Formula	Symmetry	Case	Method	Remark	Result	experiment
NiHg2CdPb2	R-3m	-	MACE-MPA-0 (machine-learned potential)	-	isotropic shear modulus μ (Hill approximation) 9.25 GPa; E$_{Hill}$ 25.93 GPa; C11 57.28 GPa; C12 38.70 GPa; C13 39.15 GPa; C33 47.09 GPa	-
CsO (cesium peroxide)	Immm, no. 71	(010) face, film thickness 6.4 Å	PBEsol	-	electron affinity (EA) 1.1 eV	-
TiZrO4	P4/nbm	-	vdW-DF-cx	doubtful	orientationally averaged effective hole mass (harmonic average) 2.857 m_e	-
cinnabar mercury telluride (10$\bar{1}$0) surface	-	film thickness 5.5 Å	PBE	-	electron affinity (EA) 4.1 eV	HgTe (F-43m): electron affinity 5.5 eV
Sn2GeSi5	Cm	-	PET-OMAD-S (machine-learned potential)	-	formation energy per atom 0.1 eV/atom	-
Sn$_{3}$TiMg$_{2}$O$_{10}$	Cm, no. 8	-	PBEsol	doubtful: it includes the strain energy of another functional's geometry	formation energy per atom -2.3 eV/atom	-
TiNbH4	R-3m	-	PBE	-	electronic density of states near the Fermi level (within about 0.4 eV) 0.391 states/eV per atom	-
InAs (indium arsenide)	-	(110) surface slab, thickness of about 9 Å, with substitution of the outermost As by Sb	PBE+D4	-	IP 4.4 eV	-